Simulation summary

[RPBE ΔSCF on r2SCAN+rVV10 geometries] bare Mo(110), surface Mo atom (bonded to 10 Mo, and to Cl of the adsorbate; level with the adsorbate-free surface's top heavy atom; one of 6 alike) beside reacted GaCl3 (split into Ga (on Mo) and 3 × Cl (on Mo)), coverage 0.89 per nm² (remark: its lab check passed, but had no case like this; other products may be lower): Mo 3d5/2 BE (vs. E_F, one-point calibration to experiment) = 227.73 eV, binding energy offset of the molybdenum 3d5/2 photoemission peak from the substrate's own peak = -0.16 eV